Calculated properties

[HSE06] monoclinic HfO2, Vac(O)–S(O) pair, charge +1, spin 1/2, on the O site with 3 Hf at a mean 2.08 Å and the O site with 3 Hf at a mean 2.08 Å, about C1 symmetry, nucleus: Hf with 7 O at 2.04 to 2.24 Å, 3.89 Å from the atom with the most spin (remark: hardly checked against measurements for such a metal; the orbital term is left out, and may be large; the isotropic part lacks core polarization): isotropic ¹⁷⁷Hf hyperfine coupling a = 13.2 MHz, axial ¹⁷⁷Hf hyperfine coupling b (A∥ = a + 2b) = -0.34 MHz
[DD-PBE0 on HSE06 geometries] HfZrO4 (Pc), Zn on Hf's site, polar orthorhombic phase, Hf and Zr in alternate (001) planes, charge -1, spin 1/2, about C1 symmetry, nucleus: Hf with 7 O at 2.02 to 2.26 Å, 2.26 Å from the atom with the most spin (remark: this charge is never the stable one; the isotropic part lacks core polarization): isotropic ¹⁷⁷Hf hyperfine coupling a = -14.8 MHz, axial ¹⁷⁷Hf hyperfine coupling b (A∥ = a + 2b) = -0.62 MHz